Computed values

NbWRu6Si4 (space group I4/mmm, #139)
functional: PBEsol
mean density of states in a window of roughly ±0.4 eV centred on EF: 0.503 states/eV per atom